DFT-HSE06 gives SnIrSe (space group P2₁/c, no. 14) a computed band gap of 0.91 eV.
the Boltzmann equation for a metal (r²SCAN, scaled by Ziman's formula, with PBEsol's spin-orbit correction) predicts that PtTe2 (space group P-3m1) has a phonon-limited resistivity at 77 K by Ziman's formula in r2SCAN, with any correction for spin-orbit coupling of 7.31 μΩ cm.
DFT-r2SCAN gives SrP (space group P-62m, no. 189) a static permittivity of 11.3.
r²SCAN+rVV10 gives Ti₃Mo₂ (space group I4/mmm, no. 139) a width of the hyperbolic range of photon energy of 0.00 eV, a chroma C* of 4, a lightness L* of 80, a redness a* of 1, a yellowness b* of 4 and a least plasma energy over polarisations of 4.66 eV.
DFT-r2SCAN gives the (01-18) surface plane of Y₂Zr₂N₃ (space group R-3m, no. 166) a surface energy of 1.20 J/m2.
r²SCAN+rVV10 gives CuAu-type silver indium sulfide a net moment of 0.00 μB/atom.
DFT-r2SCAN predicts that Pd3Sn4 (space group C2/m) has an energy of formation of -0.42 eV/atom.
DFT-r2SCAN predicts that Nb₃Bi (space group Pm-3n, no. 223) has a net moment of 0.00 μB/atom.
Eliashberg theory (on r²SCAN's linear response, with PBEsol's spin-orbit correction) gives D03 Ta₃W a coherence length without defects in r2SCAN, with any correction for spin-orbit coupling of 185 nm, a product of λ and the phonons' mean square energy of 158 meV² and a logarithmic mean energy of the phonons that couple in r2SCAN, with any correction for spin-orbit coupling of 13.9 meV.
DFT-r2SCAN gives Mn₂Rh (space group I4/mmm, no. 139) a largest atomic moment of 3.80 μB, a magnetisation of 0.00 T, a size of the spin polarisation at Fermi level of 0.00 % and a lead of parallel spins over the best other order of -275 meV per magnetic atom.
DFT-r2SCAN predicts that Sc₃InS₆ (space group R3, no. 146) has a lattice thermal conductivity in its best direction at 300 K by the Boltzmann equation in r2SCAN of 3.13 W/(m K), a mean lattice thermal conductivity with one isotope of each element at 300 K by the Boltzmann equation in r2SCAN of 2.88 W/(m K), a share of the heat-carrying phonons' scattering that is by four-phonon collisions at 300 K by the Boltzmann equation in r2SCAN of 6.4 %, a free path beyond which half of the heat is carried at 300 K by the Boltzmann equation in r2SCAN of 47.6 nm, a lattice thermal conductivity along a at 300 K by the Boltzmann equation in r2SCAN of 2.74 W/(m K) and a lattice thermal conductivity along b at 300 K by the Boltzmann equation in r2SCAN of 2.74 W/(m K).
r²SCAN+rVV10 gives the (100) surface plane of InSn₂Br₅ (space group I4/mcm, no. 140) a surface energy of 0.25 J/m2.
DFT-r2SCAN gives KCu2TaSe4 (space group Ama2) a shear modulus of 10 GPa and a Young's modulus of 26 GPa.
DFT-r2SCAN predicts that Hf₃Zn₃N (space group Fd-3m, no. 227) has a lowest optical vibration at Γ of 82 cm⁻¹ and a highest vibration at Γ, without the longitudinal shift of 567 cm⁻¹.
HSE06, on the structure from r²SCAN+U gives lithium cobalt phosphate (space group Cc, no. 9) an electronic permittivity of 2.62.
DFT-r2SCAN predicts that the (01-12) surface plane of tricalcium aluminate (space group R-3, no. 148) (remark: perhaps lowered by a distortion) has a surface energy of 1.60 J/m2.